When In4AsPN2 (space group P-42m) is calculated with DFT (PBEsol), the E_f is 0.06 eV per atom.
When Ta2NbRu3 (space group P4/mmm) is calculated with DFT (PBE), the E_f is -0.30 eV per atom.
When In4ZnMgO8 (space group F-43m) is calculated with SevenNet-0 (machine-learned potential), the E_f is -1.73 eV per atom.
We ran r2SCAN+rVV10 on ordered GeS0.25Se0.75 (space group Pm) and found that its E_f is -0.24 eV per atom.
When PbSe (lead selenide) (space group Cmcm) is calculated with rev-vdW-DF2, the E_f is -0.53 eV per atom. As measured, PbSe (Fm-3m) has a formation enthalpy of -102.9 kJ/mol (298 K).
When ZnMg2CdTe4 (space group Pm) is calculated with DFT (PBEsol), the E_f is -0.59 eV per atom.
We ran PET-OMAD-S (machine-learned potential) on ordered W0.8Mo0.2N (space group Amm2) and found that its E_f is -0.35 eV per atom.
We ran PET-OMat-S+D3(BJ) (machine-learned potential) on Ga3InSe2S2 (space group P3m1) and found that its E_f is -0.58 eV per atom.
When a 2D sheet of Pt4SnSe10 (space group C2/m) (thickness 1 layer) is calculated with DFT (LDA) (remark: doubtful: it includes the strain energy of another functional's geometry), the E_f is -0.25 eV per atom.
We ran SevenNet-0+D3(BJ) (machine-learned potential) on a 2D sheet of beta-indium monoselenide (thickness 1 layer) and found that its E_f is -0.44 eV per atom.
When SnGe4Se2Te3 (space group Cm) is calculated with DFT (PBEsol), the E_f is -0.18 eV per atom.
When TiSi (space group Cmmm) is calculated with DFT (PBE) (remark: doubtful: it includes the strain energy of another functional's geometry), the E_f is -0.52 eV per atom. In the lab, TiSi (Pnma) shows a formation enthalpy of -159 kJ/mol.
We ran DFT (PBEsol) on a 2D sheet of Mo3SeS2Te3 and found that its E_f is -0.55 eV per atom.
When NbZrC2 (space group R-3m) is calculated with DFT (r2SCAN), the E_f is -0.91 eV per atom.
When SnO2 (tin dioxide) (space group P6222) is calculated with DFT (PBE) (remark: doubtful: it includes the strain energy of another functional's geometry), the E_f is -1.26 eV per atom. As measured, SnO2 (cassiterite, P42/mnm) has a formation enthalpy of -580.8 kJ/mol, or -2.007 eV/atom (298.15 K).
We ran MACE-MPA-0+D3(BJ) (machine-learned potential) on ZrSiN2O (space group Cc) and found that its E_f is -1.80 eV per atom.
We ran PBE+D2 on Mo3Se2S4 (space group P1) (remark: doubtful: it includes the strain energy of another functional's geometry) and found that its E_f is -0.82 eV per atom.
When Zn3CdTe4 (space group P-43m) is calculated with DFT (PBEsol), the E_f is -0.39 eV per atom.
When ordered Sn0.5Si0.5O2 (space group P21/c) is calculated with DFT (PBEsol), the E_f is -2.21 eV per atom.
When ZnPtZr4 (space group C2/m) is calculated with MACE-MPA-0 (machine-learned potential), the E_f is -0.46 eV per atom.
We ran PBEsol+D3 on a 2D sheet of Ga2AlIn3S3Se3 (space group Cm) (thickness 1 layer) (remark: doubtful: it includes the strain energy of another functional's geometry) and found that its E_f is -0.55 eV per atom.
When Pb2SnCGe2 (space group I-4m2) is calculated with rev-vdW-DF2 (remark: doubtful: it includes the strain energy of another functional's geometry), the E_f is 0.74 eV per atom.
We ran DFT (PBEsol) on ZrTiGe2Si2 (space group C2) and found that its E_f is -0.58 eV per atom.
When AlY2N3 (space group R3) is calculated with PET-OMat-S+D3(BJ) (machine-learned potential), the E_f is -1.50 eV per atom.
When PdPtTi2Si2 (space group Pmn21) is calculated with PET-OMat-S (machine-learned potential), the E_f is -0.92 eV per atom.
We ran rev-vdW-DF2 on a 2D sheet of Hf3SSe2Te3 (space group Cm) (thickness 1 layer) (remark: doubtful: it includes the strain energy of another functional's geometry) and found that its E_f is -1.05 eV per atom.
We ran DFT (LDA) on Na4SeSO8 (space group F222) and found that its E_f is -1.86 eV per atom.
We ran DFT (PBEsol) on YLaCl6 (space group P-6) and found that its E_f is -2.41 eV per atom.
We ran DFT (PBEsol) on Na2TaNbO6 (space group P4/m) and found that its E_f is -2.66 eV per atom.
When Hf2Ti2AuZn (space group Cm) is calculated with PW91, the E_f is -0.28 eV per atom.
When NbSiC2 (space group P3m1) is calculated with DFT (PBE) (remark: doubtful: it includes the strain energy of another functional's geometry), the E_f is -0.03 eV per atom.
When Ge2Sb2S5 (space group Cm) is calculated with DFT (PBE) (remark: doubtful: it includes the strain energy of another functional's geometry), the E_f is -0.22 eV per atom.